Computed values

Interstitial oxygen in smirnite (Bi$_2$O$_2$(TeO$_3$)) (growth conditions giving the lowest defect formation energy) was studied in r2SCAN+rVV10 with HSE06 band edges (remark: further charges may be stable), where its formation energy with the Fermi level at midgap equals 1.34 eV. Within r2SCAN with HSE06 band edges, a vacancy on the magnesium sublattice in tetragonal CuMg$_2$InS$_4$ (space group I$\bar{4}$2m, no. 121) (growth conditions giving the lowest defect formation energy) (remark: further charges may be stable) is found to have a formation energy with the Fermi level at midgap of 1.32 eV. Within r2SCAN+rVV10 with HSE06 band edges, a nitrogen atom occupying a selenium lattice site in rhombohedral Ga$_7$Se$_{10}$ (space group R32, no. 155) (18f site at (0.06, 0.86, 0.13), most favorable growth conditions for the defect) is found to have a formation energy with the Fermi level at midgap of 1.45 eV. Within r2SCAN with HSE06 band edges, interstitial oxygen in trigonal PbAs$_2$O$_6$ (space group P$\bar{3}$1m, no. 162) (growth conditions giving the lowest defect formation energy) is found to have a formation energy with the Fermi level at midgap of 2.78 eV. A vacancy on the chlorine sublattice in monoclinic barium hexachloroplatinate(IV) (space group C2/c, no. 15) (8f site at (0.02, 0.19, 0.95), in equilibrium with the host's decomposition products) was studied in r2SCAN+rVV10 with HSE06 band edges, where its formation energy with the Fermi level at midgap equals 1.00 eV. Within r2SCAN with HSE06 band edges, Mg on Cu's site in LiCuCO3 (space group P21/c) (in the growth that favours it most) (remark: further charges may be stable) is found to have a formation energy with the Fermi level at midgap of 3.18 eV. A gallium antisite on the indium site in CuAu-ordered InGaP$_2$ (space group P$\bar{4}$m2, no. 115) (growth conditions giving the lowest defect formation energy) was studied in r2SCAN with HSE06 band edges, where its formation energy with the Fermi level at midgap equals -0.01 eV. An iron atom occupying a cadmium lattice site in orthorhombic HgCd$_2$S$_3$ (space group Cmc2$_1$, no. 36) (growth conditions giving the lowest defect formation energy) was studied in r2SCAN+rVV10 with HSE06 band edges (remark: further charges may be stable), where its formation energy with the Fermi level at midgap equals 0.13 eV.